Ca₂OsH₆ (Fm3̄m) by r2SCAN => average volume per atom 10.4 A^3/atom
AgTcO4 (I41/amd) by HSE06 => theoretical minimum direct band gap 3.15 eV
SbSI (C2/m) by r2SCAN+rVV10 with independent particles and r2SCAN+rVV10's gap => high-frequency dielectric constant ε_∞ in the independent-particle approximation 10.24, polarization anisotropy of the absorption onset 0.20 eV; vs observed: SbSI (phase not stated): electronic permittivity 10 (along c, 295 K)
Li7Cr2O6F3 (C2/m) by r2SCAN+U => formation energy from the elements -2.55 eV atom⁻¹
Cs₂RbInF₆ (Fm3̄m) by r2SCAN => calculated density 4.55 g/cm³, decomposition energy (negative if stable) -17 meV atom⁻¹, cohesive energy 3.97 eV atom⁻¹
Sr₃H₃I₂Br (Cmme) by r2SCAN+rVV10 => average volume per atom 24.6 A^3/atom
K₄HgP₂ (R3̄m) by r2SCAN+rVV10 => theoretical VBM–CBM gap 1.28 eV
wolframite InTaO₄ by r2SCAN+rVV10 => theoretical VBM–CBM gap 4.29 eV